crystal  space group  functional  formation energy [eV per atom]
orthorhombic VMn$_2$NiP$_2$  Pmc2$_1$  r²SCAN  -0.68
AgIn3As2Te2  C2  HSE06+D3  -0.25